Simulation summary

r²SCAN+D3(BJ)-ATM run on rubidium iodate (space group Pmn21, orthorhombic), F dopant on an O site (2-fold site), substituted fraction x = 1/24 finished: substitution energy E_sub = -0.6 eV
r2SCAN run on Ga4In3As2Sb5 (space group P1, triclinic), Ge dopant on an As site (next to 3 Ga and 1 In), substituted fraction x = 1/4 (remark: doubtful) finished: substitution energy E_sub = 0.9 eV
PBEsol run on Al12W (space group Im-3, cubic), Si dopant on a W site, substituted fraction x = 1/4 finished: substitution energy E_sub = 2.1 eV
PBEsol run on TaScN2 (space group P63/mmc, hexagonal), Sb dopant on a Sc site, substituted fraction x = 1/8 (remark: doubtful) finished: substitution energy E_sub = 7.8 eV
r2SCAN run on Cd3MgSe4 (space group P-43m, cubic), As dopant on a Se site, substituted fraction x = 1/16 finished: substitution energy E_sub = 2.5 eV
MACE-MPA-0 (machine-learned potential) run on ZnCa5O6 (space group C2/m, monoclinic), Na dopant on a Ca site (site 3 of 3), substituted fraction x = 1/20 finished: substitution energy E_sub = 3.2 eV
SevenNet-0 (machine-learned potential) run on wurtz-stannite CdAg2SiS4, As dopant on a Cd site, substituted fraction x = 1/4 finished: substitution energy E_sub = 1.7 eV
vdW-DF3-opt1 run on GaIrSc (space group Pnma, orthorhombic), Pb dopant on a Ga site, substituted fraction x = 1/8 (remark: doubtful: it includes the strain energy of another functional's geometry) finished: substitution energy E_sub = 1.6 eV
r2SCAN run on ZnRh3La2P4 (space group P-4m2, tetragonal), Mg dopant on a Zn site, substituted fraction x = 1/4 finished: substitution energy E_sub = -0.6 eV
r2SCAN run on D024 TiPd3 (space group P63/mmc), Re substituting for Ti (site 2 of 2), 1 in 12 (remark: doubtful) finished: substitution energy E_sub = 3.9 eV
PBEsol run on PdSi3P2 (space group P1, triclinic), Ge dopant on a Si site (site 6 of 6), substituted fraction x = 1/18 finished: substitution energy E_sub = 0.3 eV
PBEsol run on InZrSc (space group P63/mmc, hexagonal), Pb dopant on an In site, substituted fraction x = 1/12 finished: substitution energy E_sub = -0.1 eV
PBEsol run on Sr2SnO4 (space group P42/ncm), Ge substituting for Sn, 1 in 4 finished: substitution energy E_sub = -0.1 eV
r²SCAN+SOC run on L12 Rh3Ti, Ge dopant on a Ti site, substituted fraction x = 1/8 (remark: doubtful: it includes the strain energy of another functional's geometry) finished: substitution energy E_sub = 1.6 eV
HSE06 run on Ti2GaC MAX phase (space group P63/mmc), Hf substituting for Ti, 1 in 16 finished: substitution energy E_sub = 0.3 eV
BEEF-vdW run on NbHf4C2N3 (space group Cm, monoclinic), H dopant on a C site (site 1 of 2), substituted fraction x = 1/6 (remark: doubtful: it includes the strain energy of another functional's geometry) finished: substitution energy E_sub = 1.8 eV
r2SCAN run on In2AgNi3 (space group P-6m2, hexagonal), Zn dopant on an In site (6-fold site), substituted fraction x = 1/12 finished: substitution energy E_sub = 0.6 eV
PBEsol run on Al2SiO5 (space group Pnnm), Pb substituting for Al (5-fold site), 1 in 8 (remark: doubtful: two programs disagree under PBEsol) finished: substitution energy E_sub = 8.0 eV
HSE06 run on antifluorite magnesium silicide, Sb dopant on a Si site, substituted fraction x = 1/16 (remark: doubtful) finished: substitution energy E_sub = -0.4 eV
r2SCAN run on YLaLi2Te4 (space group P2/m, monoclinic), Na dopant on a Li site (site 2 of 2), substituted fraction x = 1/8 finished: substitution energy E_sub = -0.1 eV
PBEsol run on Al3CoRu2 (space group Fmmm, orthorhombic), Ga dopant on an Al site (next to 2 Co and 6 Ru), substituted fraction x = 1/12 finished: substitution energy E_sub = 0.6 eV
HSE06 run on NbNa2F6 (space group P42/mnm, tetragonal), vanadium dopant on a Nb site, substituted fraction x = 1/4 (remark: doubtful: it includes the strain energy of another functional's geometry) finished: substitution energy E_sub = -3.5 eV
AM05 run on wolframite indium niobate, Zn dopant on a Nb site, substituted fraction x = 1/4 (remark: doubtful: it includes the strain energy of another functional's geometry) finished: substitution energy E_sub = 10.3 eV
optB86b-vdW run on Ga3Pt4Y2Si (space group P-4m2, tetragonal), Pb dopant on a Si site, substituted fraction x = 1/4 (remark: doubtful: it includes the strain energy of another functional's geometry) finished: substitution energy E_sub = 1.8 eV